Lu3HfN4 [Cmmm], start: r²SCAN
functional: G₀W₀@r2SCAN
lifetime of electrons at 2 eV by G0W0: 8.0 fs
inelastic mean free path of electrons at 2 eV by G0W0: 6.2 nm
inelastic mean free path of electrons at 5 eV by G0W0: 1.7 nm

Cd2OS [I-42d]
functional: r2SCAN meta-GGA
lattice thermal conductivity along a at 300 K by the Boltzmann equation in r2SCAN: 5.40 W/(m K)
lattice thermal conductivity along b at 300 K by the Boltzmann equation in r2SCAN: 5.40 W/(m K)
lattice thermal conductivity along c at 300 K by the Boltzmann equation in r2SCAN: 4.96 W/(m K)
free path beyond which half of the heat is carried at 300 K by the Boltzmann equation in r2SCAN: 40.5 nm
mean lattice thermal conductivity with one isotope of each element at 300 K by the Boltzmann equation in r2SCAN: 5.36 W/(m K)
share of the heat-carrying phonons' scattering that is by four-phonon collisions at 300 K by the Boltzmann equation in r2SCAN: 19.4 %

LaSbO4 (lanthanum orthoantimonate) [P21/c], (001)-oriented surface
functional: r2SCAN meta-GGA
surface energy: 1.19 J/m²

sulvanite Cu3NbTe4 [P-43m]
functional: r2SCAN meta-GGA
density: 6.22 g/cm³
energy above competing phases: -101 meV/atom
cohesive energy: 3.76 eV/atom

Ba3BiC3H3TeIF6 [P3]
functional: rev-vdW-DF2
volume: 18.9 Å³ per atom

Sc7B10S2 [P-6m2], (0001)-oriented surface
functional: r2SCAN meta-GGA
surface energy: 1.63 J/m²

ScIr3Si7 [R-3c]
functional: r2SCAN, quasi-harmonic to first order
mean linear thermal expansion at 300 K by r2SCAN: 6.7 10⁻⁶/K
mean linear thermal expansion from 300 to 1000 K by r2SCAN: 7.3 10⁻⁶/K
mean Grüneisen parameter at 300 K by r2SCAN: 1.58
thermal pressure coefficient at 300 K by r2SCAN: 3.83 MPa/K

ordered W0.5Mo0.5O3 [Pc]
functional: r2SCAN+U, at 0 K, by one route
spontaneous polarisation: 81.5 μC/cm²

Ca2PdSi [P21/m]
functional: r2SCAN meta-GGA
shear modulus: 20 GPa
Young's modulus: 52 GPa

MnRhSn [P63/mmc], (10-12)-oriented surface
functional: r2SCAN meta-GGA
work function: 4.38 eV

LiAg2Ge [Fm-3m]
functional: r2SCAN meta-GGA
shear modulus: 25 GPa
Young's modulus: 67 GPa

Tm2NiGe6 [Cmce]
functional: r2SCAN meta-GGA
formation energy: -0.56 eV per atom

K5(O2)Br3 [C2/m]
functional: BSE on r2SCAN
linear dichroism of the O K edge: 16.16 Mb
depth of the O K edge's first peak under the conduction band by the Bethe-Salpeter equation: 3.2 eV

TmAsS [Pnma]
functional: r2SCAN meta-GGA
volume: 19.9 Å³ per atom

chalcopyrite CaGeN2, (110)-oriented surface
functional: r2SCAN meta-GGA
surface energy: 1.47 J/m²

GeSiC2 [Pmc21]
functional: r2SCAN meta-GGA
density: 4.67 g/cm³
energy above competing phases: 192 meV/atom
cohesive energy: 5.90 eV/atom

InS (indium monosulfide) [Pnnm]
functional: strained cells' stresses (r2SCAN)
longitudinal modulus, as AMSET was given it: 53 GPa

MgSeO4 (magnesium selenate) [Imma]
functional: HSE06 hybrid DFT
calculated band gap: 5.24 eV

KUS3 [Pnma]
functional: r2SCAN meta-GGA
volume: 27.1 Å³ per atom

MgIrH2 [P4/mmm], (101)-oriented surface
functional: DFT (PBEsol)
surface energy: 1.20 J/m²

YTiO3 [P21]
functional: r2SCAN+U
density: 4.73 g/cm³
energy above competing phases: 72 meV/atom

NaY2RuIrH12 [R3m], (0001)-oriented surface
functional: r2SCAN meta-GGA
remark: may be polar
surface energy: 1.33 J/m²

CdBe5Se6 [P31m], carriers: holes
functional: PBEsol, with HSE06's band energies
acoustic phonons' share of the holes' resistance, to the nearest 5%: 5 %
holes' density-of-states mass on HSE06's bands: 0.55 mₑ

SrNi2P2 [I4/mmm], (103)-oriented surface, treated as non-magnetic
functional: r2SCAN meta-GGA
work function: 3.79 eV

Mn3GaO6 [Ia-3]
functional: r2SCAN meta-GGA
largest atomic moment: 3.24 μB
magnetisation: 0.00 T
lead of parallel spins over the best other order: -35 meV per magnetic atom

GeAsTe3 [R-3], temperature: 600, bands: hse06, carriers: holes, doping: 19
functional: AMSET without the carriers' screening of phonons (r2SCAN's bands fitted to HSE06's, with spin-orbit coupling)
Seebeck coefficient with 10¹⁹ holes per cm³ at 600 K by AMSET: 435 μV/K
peak power factor with holes at 600 K by AMSET: 13.6 μW/(cm K²)
peak power factor with holes at 600 K by AMSET along the best axis: 13.9 μW/(cm K²)
ratio of the best axis's peak power factor with holes at 600 K by AMSET to the worst axis's at that doping: 1.0
peak figure of merit with holes at 600 K for an assumed lattice: 0.61

Nb2MoO8 [Cmm2]
functional: DD-r2SCANH with spin-orbit coupling
calculated band gap: 3.19 eV

TlNdO3 [R-3]
functional: HSE06+D3
remark: 4f levels left out
calculated band gap: 3.04 eV

rutile HfO2 [P42/mnm], temperature: 300
functional: HSE06 hybrid DFT
lattice thermal conductivity along c at 300 K by the Boltzmann equation in HSE06: 36.42 W/(m K)
measured: HfO2 (monoclinic, P21/c): thermal conductivity 1.14 W/(m K)

Ge2As2Se5 [P-3m1]
functional: r2SCAN+D4
volume: 22.6 Å³ per atom

Na2LuS2 [P-3m1], spin-orbit: if heavy
functional: the bands' velocities (r2SCAN, with PBEsol's spin-orbit correction)
plasma energy in r2SCAN, with any correction for spin-orbit coupling: 2.44 eV

Y3Ta2NbO12 [C2/c]
functional: r2SCAN meta-GGA
density: 6.87 g/cm³
energy above competing phases: 3 meV/atom
cohesive energy: 7.35 eV/atom